Computed values

| formula | symmetry | case | theory | remark | result |
|---|---|---|---|---|---|
| As4 Ga3 In3 P2 | P2 | C$_\text{P}$, substitution level 1/4 | PBE+D3 | doubtful: it includes the strain energy of another functional's geometry | substitution energy 2.9 eV |
| MoIr | P-6m2 | (11-20) surface, 5.5 Å film | GGA-PBEsol | - | density of states within about 0.2 eV of the Fermi level 1.136 states/eV per atom |